[r2SCAN+rVV10] BaCaAg2Bi2 (space group P-3m1): L* value = 77, a* value = -1, CIELAB b* = 1, CIELAB chroma C* = 1